Calculated properties

At the r²SCAN level, the recoil ejection of F from the surface of fluorinated bixbyite In2O3(111), with 3.4 bridging F per nm² (kick 50° from the outward normal at a random open azimuth to the F atom, which has 2 F-In bonds to the surface and is outermost, 1.78 nm² cell at 0 K) shows a mean length of its F-In bonds to the surface before the kick of 2.25 Å, a Bader charge on the kicked F atom before the kick of -0.78 e and a mean partial charge from Bader analysis on the indium attached to it before momentum transfer of 1.98 e.